DFT results

Calculations on VMnB2 (Pnma) with r²SCAN yield a volume of 9 Å³/atom.
With r²SCAN, we obtain for La2Pt3ZnAl4 (P-4m2) a volume of 20 Å³/atom.
Calculations on Pa2PuS3 (C2/m) with r²SCAN yield a volume of 21 Å³/atom.
With r²SCAN, we obtain for Ti2Si (Pnma) a volume of 15 Å³/atom.